Simulation summary

Task: estimate the CCSD(T)//ωB97X-D3(BJ) result for gaseous WFCl3 (name: trichlorofluorotungsten) (remark: not checked against measurements; spin-contaminated).
Answer: vertical electron affinity 1.38 eV